Calculated properties

Q: What does r2SCAN give for Ge1 Y1 Zn1 (#194)?
A: The nearest neighbours (Zn–Ge) is 2.47 Å, the nearest neighbours (Y–Zn) is 2.93 Å and the nearest neighbours (Y–Ge) is 3.03 Å.

Task: estimate the r2SCAN result for Ir1 Si1 Ta1 (#216).
Answer: nearest neighbours (Ir–Si) 2.56 Å and nearest neighbours (Ta–Ir) 2.56 Å